Computed values

band alignment (HSE06, as a correction to r²SCAN) gives the SrGeTeO6 (0001) surface [#149] (remark: about 2.3 eV more on a face of like energy) a HSE06 barrier height min(Φe, Φh) from SiC (cubic) for the most stable surface orientation of -0.94 eV.